Computed values

Ge–Si bond oxidation by aqueous H₂O₂/HF in the GeH₃-SiH₃ cluster model of SiGe (3 further explicit waters, etchant at 1 mol/L, its parts already together, multistep oxidation) was studied in LC-ωPBE-D3(BJ)/SMD//B3LYP-D4 (remark: this method missed its lab check), where its Gibbs energy of the reactant complex relative to the separated reactants (25 °C) equals 20.7 kJ/mol, its Gibbs energy of the intermediate relative to the separated reactants (with the bond whole, 25 °C) equals 113.3 kJ/mol, its Gibbs energy of the second transition state relative to the separated reactants (Ge-O forms, Ge-Si breaks, O-O breaks and 2 H transfers, 25 °C) equals 145.0 kJ/mol and its Gibbs energy of the product complex relative to the separated reactants (25 °C) equals -408.6 kJ/mol.
the aqueous cleavage of the Si-Sb bond of SiH2(OH)-SbH2 (a cluster model of antimony-doped silicon) by HF with H3O⁺ (3 further explicit waters, etchant at 1 mol/L, its parts already together, associative path) was studied in ωB97M-V/C-PCM//B3LYP-D4 (remark: this method missed its lab check), where its Gibbs energy of the reactant complex relative to the separated reactants (25 °C) equals 24.6 kJ/mol, its Gibbs energy of the first transition state relative to the separated reactants (Si-F forms and H transfer, 25 °C) equals 81.8 kJ/mol, its Gibbs energy of the intermediate relative to the separated reactants (adduct, 25 °C) equals 79.8 kJ/mol, its Gibbs energy of the second transition state relative to the separated reactants (Si-Sb breaks and H transfer, 25 °C) equals 86.6 kJ/mol and its Gibbs energy of the product complex relative to the separated reactants (25 °C) equals -71.4 kJ/mol.
Within r²SCAN-D4/SMD//B3LYP-D4, the aqueous cleavage of the Si-Si bond of SiH2F-SiH3 (a cluster model of silicon) by HF with H3O⁺ (3 further explicit waters, etchant at 1 mol/L, its parts already together, associative path) (remark: this method missed its lab check) is found to have a Gibbs energy of the reactant complex relative to the separated reactants (25 °C) of 34.1 kJ/mol, a Gibbs energy of the intermediate relative to the separated reactants (adduct, 25 °C) of 44.6 kJ/mol, a Gibbs energy of the second transition state relative to the separated reactants (Si-Si breaks and H transfer, 25 °C) of 115.4 kJ/mol and a Gibbs energy of the product complex relative to the separated reactants (25 °C) of -80.3 kJ/mol.
Within r²SCAN-D4/SMD//B3LYP-D4, the Ge(GeH₃)(OH)₂-GeH₃ + HF reaction in water (Ge-Ge cleavage, Ge cluster model) (6 further explicit waters, etchant at 1 mol/L, associative path) (remark: this method missed its lab check) is found to have a Gibbs energy of the reactant complex relative to the separated reactants (25 °C) of 10.2 kJ/mol, a Gibbs energy of the first transition state relative to the separated reactants (Ge-F forms, 25 °C) of 56.9 kJ/mol, a Gibbs energy of the first intermediate relative to the separated reactants (adduct, 25 °C) of 42.0 kJ/mol, a Gibbs energy of the second transition state relative to the separated reactants (Ge-Ge breaks, 25 °C) of 118.2 kJ/mol, a Gibbs energy of the second intermediate relative to the separated reactants (with the bond broken and a new group on the center, 25 °C) of 110.1 kJ/mol and a Gibbs energy of the product complex relative to the separated reactants (25 °C) of 1.9 kJ/mol.
acid hydrolysis of the Sn–O bond in the SnO cluster model Sn(OH)-OSnOH by aqueous H₃O⁺ (3 further explicit waters, etchant at 1 mol/L, hydrolysis) was studied in ωB97M-V/SMD//B3LYP-D4 (remark: this method missed its lab check; includes the metal's uptake of water; the metal may hold too few waters; forms with a further bridge, which can be much lower, were left out), where its Gibbs energy of the reactant complex relative to the separated reactants (25 °C) equals -109.7 kJ/mol and its Gibbs energy of the product complex relative to the separated reactants (25 °C) equals -93.8 kJ/mol.
oxidation of Si(SiH₃)₂(OH)-H at its Si-H bond by H₂O₂ with added NH₃ in aqueous solution (cluster model of Si) (3 further explicit waters, etchant at 1 mol/L, its parts already together, multistep oxidation) was studied in ωB97M-V/C-PCM//B3LYP-D4 (remark: this method missed its lab check), where its Gibbs energy of the reactant complex relative to the separated reactants (25 °C) equals 21.9 kJ/mol, its Gibbs energy of the first transition state relative to the separated reactants (Si-O forms and H transfer, 25 °C) equals 42.9 kJ/mol, its Gibbs energy of the intermediate relative to the separated reactants (adduct, 25 °C) equals 32.5 kJ/mol, its Gibbs energy of the second transition state relative to the separated reactants (H-O forms, Si-H breaks and O-O breaks, 25 °C) equals 104.1 kJ/mol and its Gibbs energy of the product complex relative to the separated reactants (25 °C) equals -410.8 kJ/mol.
Within ωB97M-V/C-PCM//B3LYP-D4, NH₄⁺-assisted hydrolysis of the Si-O bond in Si(OSiH₃)₃-OH, a cluster model of SiO₂, in aqueous solution (3 further explicit waters, etchant at 1 mol/L, associative path) (remark: this method missed its lab check) is found to have a Gibbs energy of the reactant complex relative to the separated reactants (25 °C) of 27.8 kJ/mol, a Gibbs energy of the first transition state relative to the separated reactants (Si-O forms and 2 H transfers, 25 °C) of 103.2 kJ/mol, a Gibbs energy of the intermediate relative to the separated reactants (adduct, 25 °C) of 100.4 kJ/mol and a Gibbs energy of the product complex relative to the separated reactants (25 °C) of 26.2 kJ/mol.
Ge–Si bond cleavage in GeH₂(SiH₃)-SiH₃ (a cluster model of SiGe) by HF₂⁻ in aqueous solution (4 further explicit waters, etchant at 1 mol/L, direct path with no adduct) was studied in ωB97M-V/C-PCM//B3LYP-D4 (remark: this method missed its lab check), where its Gibbs energy of the reactant complex relative to the separated reactants (25 °C) equals 36.1 kJ/mol, its Gibbs energy of the transition state relative to the separated reactants (Ge-F forms, Ge-Si breaks and H transfer, 25 °C) equals 157.9 kJ/mol and its Gibbs energy of the product complex relative to the separated reactants (25 °C) equals 19.0 kJ/mol.